Compound; Space group; Case; Method; Remark; Surface formation energy [J/m^2]; expt.
Ta6CrRu; I4/mmm; (100) surface, 6.7 Å film; hybrid DFT (HSE06); doubtful: it includes the strain energy of another functional's geometry; 3.12; -
orthorhombic PtGe; -; (110) face, 9.4 Å slab; DFT-PBEsol; -; 1.45; -
Cu2SiS3; #43; (010) face, 5.5 Å slab; DFT (r2SCAN); -; 0.44; -
CdHg2S3; Cc; (010) surface, 12.4 Å film; PBEsol+D3(BJ); doubtful: it includes the strain energy of another functional's geometry; 0.61; -
Mn2Fe5Co; #160; (11-20) face, 6.0 Å slab; MEAM (force field); -; 2.10; -
Al2O3; #14; (010) face, 12.0 Å slab; rigid-ion Morse (force field); -; 2.02; Al2O3 (phase not stated): mean surface energy = 0.905 J/m² (polycrystal)
Ti2VMo2; #166; (0001) face, 9.0 Å slab; DFT (r2SCAN); -; 2.46; -
MoCo5Pt6; #71; (001) face, 11.3 Å slab; EAM (force field); -; 2.42; -
Ta2AuAl; #139; (100) face, 3.9 Å slab; DFT (r2SCAN); -; 2.22; -
ordered ScIn0.8Ga0.2; #123; (110) face, 9.0 Å slab; hybrid DFT (HSE06); doubtful: it includes the strain energy of another functional's geometry; 1.04; -
HfRuSi; #62; (100) face, 9.5 Å slab; PET-OMAD-S (machine-learned potential); -; 2.63; -
V3W2Mo3; #71; (100) face, 7.7 Å slab; AM05; doubtful: it includes the strain energy of another functional's geometry; 3.81; -